{"formula": "fresnoite (Ba₂TiSi₂O₈)", "case": "XPS O 1s signal, reference: IrO2, in space group 136", "xc": "r2SCAN", "electron binding energy with the valence band edge E_v taken as zero [eV]": 528.37, "XPS chemical shift [eV]": -1.63, "core-level shift excluding final-state screening [eV]": -3.93, "final-state contribution to the CLS [eV]": 2.29}
{"formula": "zinc-blende boron phosphide", "sg": "F4̄3m, No. 216", "case": "XPS P 2p3/2 signal", "xc": "HSE06", "electron binding energy with the valence band edge E_v taken as zero [eV]": 129.15}
{"formula": "trigonal thallium platinum selenide (TlPt₂Se₃)", "sg": "P3̄m1, No. 164", "case": "XPS Tl 4f7/2 signal", "xc": "HSE06", "electron binding energy with the valence band edge E_v taken as zero [eV]": 116.46}
{"formula": "orthorhombic lanthanum titanium trioxide", "case": "XPS Ti 2p3/2 signal", "xc": "HSE06", "electron binding energy with the valence band edge E_v taken as zero [eV]": 453.86}
{"formula": "cubic double perovskite BYNO", "case": "XPS Ba 3d5/2 signal", "xc": "HSE06", "electron binding energy with the valence band edge E_v taken as zero [eV]": 773.57}
{"formula": "alpha-germanium monosulfide", "case": "XPS S 2p3/2 signal", "xc": "HSE06", "electron binding energy with the valence band edge E_v taken as zero [eV]": 161.05}
{"formula": "wolframite-type scandium tantalate", "sg": "P2/c, No. 13", "case": "XPS Sc 2p signal, reference: scandium, in space group 194", "xc": "r2SCAN", "electron binding energy with the valence band edge E_v taken as zero [eV]": 398.71, "XPS chemical shift [eV]": 0.41, "core-level shift excluding final-state screening [eV]": -2.23, "final-state contribution to the CLS [eV]": 2.64}
{"formula": "hexagonal BaZn(BO₃)F", "sg": "P6̄, No. 174", "case": "XPS Zn 2p signal, reference: zinc, in space group 194", "xc": "r2SCAN", "electron binding energy with the valence band edge E_v taken as zero [eV]": 1019.91, "XPS chemical shift [eV]": -1.89, "core-level shift excluding final-state screening [eV]": -4.47, "final-state contribution to the CLS [eV]": 2.59}
{"formula": "chalcopyrite magnesium silicon arsenide", "case": "XPS As 3d signal, reference: arsenic, in space group 166", "xc": "r2SCAN", "electron binding energy with the valence band edge E_v taken as zero [eV]": 40.06, "XPS chemical shift [eV]": -1.64, "core-level shift excluding final-state screening [eV]": -2.13, "final-state contribution to the CLS [eV]": 0.50}
{"formula": "tetragonal Ga₂TeS₄", "sg": "I4/m, No. 87", "case": "XPS Ga 2p3/2 signal", "xc": "HSE06", "electron binding energy with the valence band edge E_v taken as zero [eV]": 1113.79}
{"formula": "chalcopyrite magnesium germanium phosphide", "case": "XPS P 2p signal, reference: CoP, in space group 62", "xc": "r2SCAN", "electron binding energy with the valence band edge E_v taken as zero [eV]": 127.57, "XPS chemical shift [eV]": -1.93, "core-level shift excluding final-state screening [eV]": -2.46, "final-state contribution to the CLS [eV]": 0.54}
{"formula": "ottemannite tin sesquisulfide", "case": "XPS Sn 3d5/2 signal", "xc": "HSE06", "electron binding energy with the valence band edge E_v taken as zero [eV]": 482.94}
{"formula": "tetragonal germanium disulfide (GeS₂)", "sg": "I4̄2d, No. 122", "case": "XPS Ge 3d5/2 signal", "xc": "HSE06", "electron binding energy with the valence band edge E_v taken as zero [eV]": 29.13}
{"formula": "1T-HfS2", "sg": "P-3m1", "case": "Hf 4f core level, reference: hafnium, in space group 194", "xc": "r2SCAN", "electron binding energy with the valence band edge E_v taken as zero [eV]": 15.42, "XPS chemical shift [eV]": 1.22, "core-level shift excluding final-state screening [eV]": 0.17, "final-state contribution to the CLS [eV]": 1.04}
{"formula": "layered perovskite Sr₂VO₄", "case": "XPS O 1s signal", "xc": "r2SCAN+U", "electron binding energy with the valence band edge E_v taken as zero [eV]": 529.26}
{"formula": "monoclinic Cu₂SiS₃", "case": "XPS Cu 2p signal, reference: copper, in space group 225", "xc": "r2SCAN", "electron binding energy with the valence band edge E_v taken as zero [eV]": 932.50, "XPS chemical shift [eV]": -0.20, "core-level shift excluding final-state screening [eV]": -1.22, "final-state contribution to the CLS [eV]": 1.02}